K2PoBr6 (space group P21/c) by r2SCAN+rVV10 => mean Bader basin volume (K) 22.1 Å³, mean Bader basin volume (Po) 20.6 Å³, mean Bader basin volume (Br) 39.9 Å³
LaMg9Zn2 (space group I41/amd, no. 141) by r2SCAN meta-GGA => mean Bader basin volume (La) 30.5 Å³, mean Bader basin volume (Mg) 12.5 Å³, mean Bader basin volume (Zn) 54.2 Å³
Cs2(NO2)(NO3) (space group Ima2, no. 46) by r2SCAN meta-GGA => mean Bader basin volume (Cs) 36.0 Å³, mean Bader basin volume (N) 8.9 Å³, mean Bader basin volume (O) 16.3 Å³
In2O(AsO4) (space group P-1, no. 2) by r2SCAN meta-GGA => mean Bader basin volume (In) 14.6 Å³, mean Bader basin volume (As) 7.6 Å³, mean Bader basin volume (O) 13.9 Å³
La2RhZn3 (space group Pmm2) by r2SCAN meta-GGA => mean Bader basin volume (La) 23.2 Å³, mean Bader basin volume (Rh) 24.9 Å³, mean Bader basin volume (Zn) 21.2 Å³
Ti2V4C3S3 (space group C2/c, no. 15) by r2SCAN meta-GGA => mean Bader basin volume (Ti) 8.3 Å³, mean Bader basin volume (V) 8.6 Å³, mean Bader basin volume (C) 11.9 Å³, mean Bader basin volume (S) 18.0 Å³
Ca2BrClF2 (space group P4mm, no. 99) by r2SCAN+rVV10 => mean Bader basin volume (Ca) 12.2 Å³, mean Bader basin volume (Br) 32.4 Å³, mean Bader basin volume (Cl) 27.8 Å³, mean Bader basin volume (F) 12.4 Å³
Tl6IBr5 (space group C2/m) by r2SCAN+rVV10 => mean Bader basin volume (Tl) 33.0 Å³, mean Bader basin volume (I) 48.9 Å³, mean Bader basin volume (Br) 39.0 Å³
C16H19NO2 (space group P21) by r2SCAN+rVV10 => mean Bader basin volume (C) 9.4 Å³, mean Bader basin volume (H) 6.7 Å³, mean Bader basin volume (O) 16.3 Å³, mean Bader basin volume (N) 10.7 Å³
CaVB4 (space group P6/mmm, no. 191) by r2SCAN meta-GGA => mean Bader basin volume (Ca) 11.8 Å³, mean Bader basin volume (V) 8.2 Å³, mean Bader basin volume (B) 9.4 Å³
Sc8RhSn2 (space group Immm, no. 71) by r2SCAN meta-GGA => mean Bader basin volume (Sc) 15.0 Å³, mean Bader basin volume (Rh) 40.3 Å³, mean Bader basin volume (Sn) 42.3 Å³
Mn3(BO3)2 (space group Pnnm) by r2SCAN+U => mean Bader basin volume (Mn) 10.4 Å³, mean Bader basin volume (B) 1.4 Å³, mean Bader basin volume (O) 13.6 Å³
cubic PbVO3 by r2SCAN+U => mean Bader basin volume (Pb) 17.8 Å³, mean Bader basin volume (V) 6.8 Å³, mean Bader basin volume (O) 11.2 Å³
CoPd5Te (space group P4/mmm, no. 123) by r2SCAN meta-GGA => mean Bader basin volume (Co) 11.4 Å³, mean Bader basin volume (Pd) 16.8 Å³, mean Bader basin volume (Te) 20.8 Å³
Cr5Ir6Si (space group Immm) by r2SCAN meta-GGA => mean Bader basin volume (Cr) 9.4 Å³, mean Bader basin volume (Ir) 17.8 Å³, mean Bader basin volume (Si) 8.2 Å³
Mg4MoRh5 (space group P4/mmm) by r2SCAN meta-GGA => mean Bader basin volume (Mg) 5.1 Å³, mean Bader basin volume (Mo) 13.9 Å³, mean Bader basin volume (Rh) 22.4 Å³
Sc3RhC4 (space group C2/m) by r2SCAN meta-GGA => mean Bader basin volume (Sc) 9.5 Å³, mean Bader basin volume (Rh) 16.2 Å³, mean Bader basin volume (C) 12.0 Å³
Na2IrH2F8 (space group C2/m, no. 12) by r2SCAN meta-GGA => mean Bader basin volume (Na) 8.1 Å³, mean Bader basin volume (Ir) 12.3 Å³, mean Bader basin volume (H) 0.9 Å³, mean Bader basin volume (F) 14.7 Å³
Y2Ga9Al (space group P4/mmm, no. 123) by r2SCAN meta-GGA => mean Bader basin volume (Y) 15.5 Å³, mean Bader basin volume (Ga) 19.9 Å³, mean Bader basin volume (Al) 12.6 Å³
SrYPt2 (space group P4/mmm, no. 123) by r2SCAN meta-GGA => mean Bader basin volume (Sr) 18.3 Å³, mean Bader basin volume (Y) 14.1 Å³, mean Bader basin volume (Pt) 29.6 Å³
HfCu4Ag (space group F-43m) by r2SCAN meta-GGA => mean Bader basin volume (Hf) 13.7 Å³, mean Bader basin volume (Cu) 12.7 Å³, mean Bader basin volume (Ag) 17.6 Å³
Rb2ThF6 (space group P-62m, no. 189) by r2SCAN meta-GGA => mean Bader basin volume (Rb) 24.5 Å³, mean Bader basin volume (Th) 16.7 Å³, mean Bader basin volume (F) 15.1 Å³
NaPb2PuCl8 (space group P2/m, no. 10) by r2SCAN+U => mean Bader basin volume (Na) 9.8 Å³, mean Bader basin volume (Pb) 24.7 Å³, mean Bader basin volume (Pu) 20.8 Å³, mean Bader basin volume (Cl) 35.5 Å³
Er2MgGe2 (space group P4/mbm) by r2SCAN meta-GGA => mean Bader basin volume (Er) 17.9 Å³, mean Bader basin volume (Mg) 11.5 Å³, mean Bader basin volume (Ge) 30.2 Å³